DD-PBE0 on HSE06 geometries run on wurtzite ZnO in P63mc, nearest-neighbor N_O–Li_Zn pair, charge -1, spin 1/2, about C3v symmetry, nucleus: O with 1 Li at 1.92 Å and 3 Zn at 1.93 to 1.94 Å, 3.35 Å from the atom with the most spin, mean of 3 alike finished: isotropic hyperfine parameter a for ¹⁷O = -1.53 MHz, ¹⁷O dipolar hyperfine coupling T (A∥ = a_iso + 2T) = -1.19 MHz, ¹⁷O quadrupolar coupling constant CQ = 2.82 MHz, Voronoi spin population of the atom = 0.005 electrons
r²SCAN+rVV10 run on one Si atom on free-standing monolayer h-BN with a six-atom pore (one ring) whose 6 edge atoms are each terminated by one H, where it lands finished: distance from the centre plane of the sheet = 1.57 angstrom, Bader charge q on the Si atom = 0.63 e, μ_Si (PAW sphere) = 0.00 μB, shortest guest–sheet Si–N distance = 2.08 angstrom, shortest guest–sheet Si–B distance = 2.08 angstrom, largest atomic shift in the 2D host lattice = 1.25 angstrom